{"compound": "Ti2Cr2C3", "space_group": "C2/m", "method": "DFT-PBEsol", "calculated band gap [eV]": 0.00}
{"compound": "LiFeP", "space_group": "P4/nmm, tetragonal", "system": "at 1.5 GPa", "method": "DFT-PBEsol", "density of states within about 0.2 eV of the Fermi energy [states/eV per atom]": 0.520}
{"compound": "BeMg2SeTe2", "space_group": "Imm2, orthorhombic", "method": "DFT-HSE06", "strong-absorption edge at α = 10 × 10⁴ cm⁻¹ [eV]": 4.297, "reflectance (589 nm) [%]": 17.38, "index of refraction at 589 nm": 2.430, "extinction coefficient at 589 nm": 0.000, "index of refraction at 193 nm": 2.397, "extinction coefficient at 193 nm": 2.420}
{"compound": "beta-bismuth oxide", "system": "biaxially strained by +1% in the (001) plane", "experimental value": "unstrained Bi2O3 (β, tetragonal, P-421c): band gap 2.58 eV", "method": "HSEsol", "calculated band gap [eV]": 2.58}
{"compound": "Mg2AlNbO6", "space_group": "Fm-3m, cubic", "method": "revTPSS", "formation energy from the elements [eV/atom]": -2.35}
{"compound": "Cs2SeS2", "space_group": "Cmc2_1, orthorhombic", "system": "-3% uniaxial strain parallel to [001]", "method": "DFT-r2SCAN", "calculated lowest direct band-gap energy E_dir [eV]": 1.478}
{"compound": "NpTeO5", "system": "sheet", "method": "HISS", "calculated band gap [eV]": 4.27}
{"compound": "CoSn", "space_group": "C2/m", "method": "OFR2", "density of states within about 0.2 eV of the Fermi energy [states/eV per atom]": 0.748}
{"compound": "Al2SnI6", "space_group": "R3", "system": "on the lattice of Ga2SnI6", "method": "HSE06+D3", "avg. NN distance r_NN [Å]": 2.643, "mean Al-site bond distance (CN = 4) [Å]": 2.569}
{"compound": "SnSSe", "space_group": "Pccm", "method": "DFT (LDA)", "energy per atom referenced to the Ima2-ordered phase with 71% unlike pairs [meV atom⁻¹]": 1.393}
{"compound": "RuPtAl", "space_group": "Cmcm, orthorhombic", "method": "DFT-PBEsol", "volume per atom [Å³/atom]": 14.0}
{"compound": "VSe (vanadium monoselenide)", "space_group": "P6_3/mmc, hexagonal", "system": "biaxially strained by +2.4% in the (10-10) plane", "method": "DFT (LDA)", "remark": "not the ground state", "total magnetic moment per atom [μ_B/atom]": 1.35}
{"compound": "GeTe (germanium telluride)", "space_group": "Pmma, orthorhombic", "method": "HSE06+D3(BJ)", "density of states within about 0.2 eV of the Fermi energy [states/eV per atom]": 0.137}
{"compound": "CdAl2O4 (cadmium aluminate)", "space_group": "Imma, orthorhombic", "system": "biaxially strained by +4.5% in the (001) plane", "method": "DFT-r2SCAN", "orientationally averaged effective hole mass (harmonic average) [m₀]": 1.100, "E(ε) − E(0) [meV atom⁻¹]": 32.34, "⟨σ_∥⟩ (tension positive) [GPa]": 10.10}
{"compound": "C4H6N4O3S2", "space_group": "P-1", "system": "-1.5% biaxial strain in the (100) plane, other dimensions held", "method": "DD-r²SCANH", "calculated band gap [eV]": 6.02}
{"compound": "C5H4N2O2", "space_group": "P21/m", "system": "at 3 GPa", "method": "r²SCAN+D3(BJ)", "remark": "doubtful", "effective mass of electrons [m₀]": 2.85}